Computed values

| Crystal | Case | Method | Remark | Result |
|---|---|---|---|---|
| CO over fluorinated c-In2O3(111) (bixbyite, 3.4 F_br per nm²) | non-dissociative adsorption, θ = 0.56 nm⁻² | r2SCAN+rVV10 | not checked against measurements; a bond of the surface opens | adsorption energy (negative if bound) -0.52 eV |
| CF/hydroxylated m-ZrO2(-111), bridging OH density 4.5 nm⁻² | non-dissociative adsorption, θ = 0.75 nm⁻² | r2SCAN+rVV10 | at best metastable, as a reacted form is lower in r2SCAN+rVV10; a bond of the surface opens | minimum C-Zr distance between adsorbate C and surface Zr 2.33 Å; minimum C-O distance between adsorbate C and surface O 1.32 Å; largest adsorption-induced change in C-F bond length 0.112 Å |
| gas-phase protolysis MoH2Cp2 + CH3OH → MoH2(CH3O)Cp + CpH | - | ωB97X-D3(BJ) | - | first reactant's reacting Mo–C bond length 2.22 Å; Mayer's bond order for the reacting molybdenum-carbon bond in the first-listed reactant 2.41; Mo Hirshfeld charge (first reactant) 0.35 e; H–O bond length (reacting bond, second reactant) 0.96 Å; Mayer bond order of the second reactant's reacting hydrogen–oxygen bond 0.98 |
| V_O in amorphous In-Ga-Zn-O (In:Ga:Zn = 1:1:2 at. ratio) | sample #7, 162 atoms | DD-PBE0 + transition-state theory with r2SCAN prefactors | a learned potential made the glass; not checked against measurements; corrected for the glass's own relaxation | log10 defect diffusivity (cm²/s), 100 °C, EF at conduction band minimum, trapping at q = 0 -29.4; log10 defect diffusivity (cm²/s), 200 °C, EF at conduction band minimum, trapping at q = 0 -23.3; log10 defect diffusivity (cm²/s), 300 °C, EF at conduction band minimum, trapping at q = 0 -19.3; log10 defect diffusivity (cm²/s), 400 °C, EF at conduction band minimum, trapping at q = 0 -16.5 |
| Si(100)-p(2×2) + 5.1 Cl/nm², adsorbed on the bare buckled-dimer surface | cell area 1.18 nm² | r2SCAN+rVV10 | - | initial mean Bader charge of surface Si later bonded to 1 added Cl -0.01 e; post-modification mean Bader charge of surface Si bound to 1 added Cl 0.73 e; initial mean bond distance to back-bonded Si neighbors, intact bonds, for surface Si that takes up 1 added Cl 2.352 Å; post-modification average Si–Si back-bond distance (unbroken bonds) at surface Si sites with 1 added Cl 2.376 Å |
| cyclic surface species cyclo[CH2CH2CH2CHCH] on the mixed aluminum/rhodium-terminated RhAl(110) face | - | rev-vdW-DF2 | - | zero-point energy change on adsorption (ΔZPE) 0 eV; net QTAIM charge on the adsorbate -0.17 e; adsorption-induced work function shift Δφ for a surface area of 1.01 nm² per adsorbate -0.85 eV; top harmonic vibrational frequency of the adsorbed species 3029 cm-1 |
| α-cristobalite SiO2(101) with 4.9 single silanols per nm² | reaction O-WF5* + SiH4 → O-WHF4* + SiH3F (ligand swap with a co-reactant; following O-H* + WF6 → O-WF5* + HF; the grafted W is bonded to one O of the surface), 1.63 nm² cell | HSE06-D3(BJ)//r2SCAN+rVV10 | not checked against measurements | Ea from the adsorbed state 1.10 eV; ΔETS with reactants at infinite separation as reference 0.78 eV; reverse reaction barrier relative to the adsorbed product state 0.65 eV; Ea,overall incl. desorption (largest energy increase from any state to a later one) 1.10 eV |
| InGaZnO4 (amorphous, quench rate = 270 K/ps) | 13 non-hydroxyl O atoms (those within 4 Å of the defect) at interstitial H (charge +1; as a hydroxyl; nearest metals Ga at 2.3 Å, Ga at 2.5 Å, In at 3.2 Å, Ga at 3.4 Å and In at 3.5 Å) | r2SCAN | not checked against measurements; a learned potential made the glass; includes a lasting rearrangement of the glass; without the cell's charged background, about 0.2 eV higher per unit of positive charge | mean initial-state O 1s core-level shift (CLS) in binding energy vs. the same atoms without the defect 0.06 eV |
| cleavage of chlorine from surface-bound SiCl2F, with SiClF and Cl both staying adsorbed, on tetragonal WSi2(112) terminated by silicon | - | rev-vdW-DF2 | not checked against measurements | energy of reaction with all species adsorbed separately -0.31 eV |
| HI on the bare molybdenum (110) surface | non-dissociative adsorption, θ = 0.89 nm⁻² | r2SCAN+rVV10 | at best metastable, as a reacted form is lower in r2SCAN+rVV10 | net atoms-in-molecules (Bader) charge on the adsorbate -0.11 e; ΔWF on adsorption -0.49 eV |
| proton bound to oxygen at the 180-degree domain wall on (010) in polar orthorhombic (Pca21) Hf0.5Zr0.5O2 | Pbca-like DW, reversed tetragonal mode, in-register polar layers, c-layered cations, q = +1, O site (CN = 4) at nonpolar parent position (0.25, 0.25, 0.25), ADW = 53 Å² per defect, DW motion via the through-cation-plane O path | HSE06 on r2SCAN+rVV10 geometries | not checked against measurements | barrier to domain-wall motion in the defect-free reference, same wall area 0.849 eV |
| an isolated pair of neutral Be and P atoms | lowest electronic state found, relative to the separate atoms | scalar-relativistic PBE0 | not checked against measurements | V(r = 1.3 Å) 5.692 eV; V(r = 1.4 Å) 3.012 eV; V(r = 1.5 Å) 0.992 eV; V(r = 1.6 Å) -0.256 eV; V(r = 1.8 Å) -1.294 eV |